near-interfacial H_i defect in the a-SiO2/single-layer MoS2 heterostructure, monolayer MoS2, 0.4 Å from interface 1, O CN = 1 at q = +1, S CN = 1 at q = -1 by HSE06+D3(BJ) (remark: one site in one model; this method missed its lab check) -> isotropic Mo-95 hyperfine coupling constant of the atom with the largest spin density, charge state 0 41.5 MHz
ordered Hf0.5Zr0.5O2 in Pc, monoclinic, H_i–La_Hf center, polar orthorhombic phase, Hf and Zr in alternate (001) planes, charge -1, spin 1/2, about C1 symmetry, nucleus: Zr with 7 O at 2.07 to 2.30 Å, with the most spin by HSE06 hybrid DFT (remark: hardly checked against measurements for such a metal; this charge is never the stable one; much of the isotropic part may be the PAW potential's error; the isotropic part is numerically unsure by about 3 MHz; the orbital term is left out, and may be large; the isotropic part lacks core polarization) -> a_iso(⁹¹Zr) 18.3 MHz
aqueous cleavage of the Si-O bond of Si(OH)2F-OH by F⁻ with NH4⁺, reactants plus 3 explicit H2O, preformed etchant complex conc. 1 M, associative mechanism by ωB97M-V/SMD//B3LYP-D4 (remark: this method missed its lab check) -> G(reactant complex) − G(separated reactants) at 25 °C 3.8 kJ/mol, first transition-state free energy referenced to the reactants at infinite separation (silicon–fluorine bond formation, 25 °C) 22.2 kJ/mol, Gibbs free energy at 25 °C of adduct intermediate Int1 referenced to the infinitely separated reactants -3.3 kJ/mol, free energy of the third transition state (Si-O bond breaking with hydrogen transfer) with respect to the isolated reactants at 25 °C 46.8 kJ/mol, relative free energy of the product complex (PC) at 25 °C, with the sum of the isolated reactants set to zero 14.6 kJ/mol
Ni(CH2CHCH2)(CH2CHCH)/NiSi(010) (Ni/Si-terminated, axis convention b < a < c) by rev-vdW-DF2 -> q_Bader(ads) -1.81 e, ΔΦ_ads at an area of 1.16 nm² per adsorbate -0.77 eV, highest-frequency harmonic mode of the adsorbate 3089 1/cm